Al2Ga2InN5 (Cm, No. 8) by SevenNet-0 (machine-learned potential) → formation energy per atom -0.7 eV per atom
NbTaLi2O6 (R3, No. 146) by HSE06@PBE → computed largest spacing between adjacent energy levels near the Fermi level 5.463 eV, computed occupied-unoccupied gap 5.463 eV